Q: What does GGA-PBEsol give for Cl on a grain-boundary Al site in L12 Al3Sc (Σ11 symmetric tilt, plane (113), axis [1-10]) (1 solute atom per 1.11 nm²) (remark: not checked against measurements)?
A: The Rice-Wang ΔW_sep per solute, no solute migration to a better surface site after cleavage (< 0 embrittling) is -2.05 eV.